Computed values

Formula; Case; Theory; Remark; Surface stress f along the 7.17 Å cell axis (f > 0 for tension) [N/m]; Surface stress component perpendicular to the 7.17 Å axis (positive in tension) [N/m]; Magnitude of the surface shear stress along the 7.17 Å cell edge [N/m]
a free-standing (111) film of 8 cation layers cut from polar orthorhombic (Pca21) ZrO2; polar axis c, with 1 × (F⁻ added on the positive face and O replaced by F on the negative face) per 46 Å² cell; r2SCAN+rVV10; not checked against measurements; 4.98; 3.04; 0.22